Simulation summary

Formula  Space group  Functional  Result
bismuth uranium oxide (BiU$_3$O$_4$)  P4/mmm  r2SCAN+U  interband contribution to ε$_2$ at 0.5 eV 20; interband contribution to ε$_2$ at 0.75 eV 15; interband contribution to ε$_2$ at 1 eV 7.9; interband contribution to ε$_2$ at 1.25 eV 9.0; interband contribution to ε$_2$ at 1.5 eV 5.2; interband contribution to ε$_2$ at 2 eV 4.8
Rh2PdSn2  P4/mbm  r²SCAN  interband contribution to ε$_2$ at 3 eV 8.1; interband contribution to ε$_2$ at 5 eV 8.4